First-principles data

- clean monoclinic HfO2(001) slab, F atom (bonded to Si, and to Hf of the surface; F-Si 1.71 Å, F-surface Hf 2.20 Å) of intact adsorbed SiF4, coverage = 0.95/nm2: HSE06 ΔSCF on r2SCAN+rVV10 geometries (remark: not checked against measurements; the surface is metastable, as it has a lower form; at best metastable, as a reacted form is lower; a bond of the surface opens) F 1s binding energy shift relative to F bonded to Si in gas-phase SiF4 -1.43 eV
- diamond-cubic Ge (Fd-3m), Sb on Ge's site next to interstitial F, at the measured lattice, charge 0, atom: F with 1 Sb at 2.31 Å and 9 Ge at 2.49 to 2.92 Å, part of the defect: PBEsol ΔSCF on r2SCAN geometries (remark: such values missed their lab check, which had only other elements; one k-point can split like atoms by about 0.3 eV) F 1s core-level shift with respect to the fluorine interstitial in the -1 charge state 0.47 eV